First-principles data

Ba2HfGeO6 [P4/mmm] by SevenNet-l3i5 (machine-learned potential) -> shear modulus (Hill average) 100.4 GPa, Young's modulus (Hill average) 246.7 GPa, elastic constant C11 281.6 GPa, elastic constant C12 88.30 GPa, elastic constant C13 90.61 GPa, elastic constant C33 261.9 GPa
RbLiRhF6 [P312] by PBEsol -> shear modulus (Hill average) 11.26 GPa, Young's modulus (Hill average) 29.63 GPa, elastic constant C11 42.15 GPa, elastic constant C12 20.00 GPa, elastic constant C13 18.35 GPa, elastic constant C33 43.88 GPa
monoclinic AgZn2ScSe4 [Pm] by PET-OMat-S (machine-learned potential) -> shear modulus (Hill average) 14.39 GPa, Young's modulus (Hill average) 39.27 GPa, Poisson's ratio (Hill average) 0.365, longitudinal speed of sound in a polycrystal 3.749 km/s, transverse speed of sound in a polycrystal 1.730 km/s, elastic Debye temperature 196.1 K
monoclinic CoNiAl2 [P21/m] by PET-OMat-S (machine-learned potential) -> shear modulus (Hill average) 65.67 GPa, Young's modulus (Hill average) 170.9 GPa, Poisson's ratio (Hill average) 0.301, longitudinal speed of sound in a polycrystal 6.340 km/s, transverse speed of sound in a polycrystal 3.380 km/s, elastic Debye temperature 485.8 K